First-principles data

Ta3Zn (Fm-3m, cubic) was studied in Ziman's formula (on r2SCAN's electron-phonon coupling, with PBEsol's spin-orbit correction), where its rise of the phonon-limited resistivity with temperature at 300 K in r2SCAN, with any correction for spin-orbit coupling equals 0.351 % per K.
RuIr2 (P-3m1, trigonal) was studied in Ziman's formula (on r2SCAN's electron-phonon coupling, with PBEsol's spin-orbit correction), where its rise of the phonon-limited resistivity with temperature at 300 K in r2SCAN, with any correction for spin-orbit coupling equals 0.368 % per K.
Within Ziman's formula (on r2SCAN's electron-phonon coupling, with PBEsol's spin-orbit correction), Y3Pd2Au3 (P4/mmm, tetragonal) (spin-orbit: if heavy) is found to have a rise of the phonon-limited resistivity with temperature at 300 K in r2SCAN, with any correction for spin-orbit coupling of 0.345 % per K.
Y4Mg3Sn (Im-3m, cubic) (spin-orbit: if heavy) was studied in Ziman's formula (on r2SCAN's electron-phonon coupling, with PBEsol's spin-orbit correction), where its rise of the phonon-limited resistivity with temperature at 300 K in r2SCAN, with any correction for spin-orbit coupling equals 0.355 % per K.